Simulation summary

rhombohedral antimony tritelluride (R3̄m, #166), interstitial Na atom | hybrid DFT (HSE06) | distance between Na and its nearest neighbor Te in the +1 charge state: 3.03 Å
t-tellurium, interstitial Na atom | r²SCAN+rVV10 | distance between Na and its nearest neighbor Te in the +1 charge state: 2.94 Å
alpha-As2Te3 (C2/m), interstitial Na | hybrid DFT (HSE06) (remark: this charge state isn't settled) | distance between Na and its nearest neighbor Te in the +1 charge state: 2.98 Å | distance between Na and its nearest neighbor As in the -1 charge state: 2.77 Å